Simulation summary

At the r²SCAN level, CuTaO3F (P-1) (at 300 K) shows a lattice thermal conductivity κ$_{L}$ in the a direction of 9.9 W/mK, a b-axis lattice thermal conductivity of 5.7 W/mK and a κ$_{lat}$ (c axis) of 8.7 W/mK.
At the r2SCAN+U level, Ni$_{3}$Mo$_{2}$O$_{8}$(TeO$_{3}$) (C2/m) (at 600 kelvin) shows a κ$_{ph}$ of 2.5 W/mK, a phonon thermal conductivity of the isotopically pure crystal of 2.5 W/mK, a lattice thermal conductivity κ$_{L}$ for 100 nm grains of 2.1 W/mK, a thermal diffusivity α (lattice only) of 0.80 mm²/s, a constant-volume heat capacity of 3.13 MJ/(m³ K) and a C$_{v}$-weighted anharmonic phonon linewidth as % of frequency of 3.8.
At the r²SCAN level, Rb2Pt(IO3)6 (R-3) (at 600 K) shows a lattice thermal conductivity κ$_{L}$ in the a direction of 0.94 W/mK, a b-axis lattice thermal conductivity of 0.94 W/mK and a κ$_{lat}$ (c axis) of 0.88 W/mK.
According to r2SCAN+rVV10, CrSbSe3 (Pnma) (at 600 K) has a κ$_{ph}$ of 1.1 W/mK, a phonon thermal conductivity of the isotopically pure crystal of 1.1 W/mK, a lattice thermal conductivity κ$_{L}$ for 100 nm grains of 0.94 W/mK, a thermal diffusivity α (lattice only) of 0.65 mm²/s, a constant-volume heat capacity of 1.74 MJ/(m³ K) and a C$_{v}$-weighted anharmonic phonon linewidth as % of frequency of 3.5.